Computed values

We ran LDA (VWN) on Ni2InSb [P21] (external pressure of 9 GPa) and found that its mean density of states in a window of roughly ±0.2 eV centred on E_F is 0.420 states/eV per atom.
We ran PBE+U on RbCoFeF6 [C2/m] and found that its maximum local spin moment is 4.420 Bohr magnetons.